Calculated properties

| compound | space group | theory | remark | result |
|---|---|---|---|---|
| AgCuIn2S4 | I-42m | N12 | - | hole effective mass m_h* harmonically averaged over directions 0.256 mₑ; G_VRH 23.12 GPa; polycrystalline Young's modulus (Hill) 62.11 GPa; single-crystal elastic constant C11 85.40 GPa; single-crystal elastic constant C12 59.89 GPa |
| BaSr3Hf4O12 | Amm2 | r²SCAN | doubtful | hole effective mass m_h* harmonically averaged over directions 1.940 mₑ |